## gallium(III) nitride, platinum-for-gallium substitution (PtGa), M_tot = 2 μ_B at q = -1, M_tot = 1 μ_B at q = -2
DD-r²SCAN results
remark: such values missed their lab check
E_abs for electron photoemission to the conduction band from q = -2 (vertical): 1.23 eV
Eem for hole capture at q = -2 (vertical, if radiative): 2.46 eV